Calculated properties

TPSS run on Ba2WTeO8 in I-4 (remark: doubtful: it includes the strain energy of another functional's geometry) finished: formation energy = -2.16 eV per atom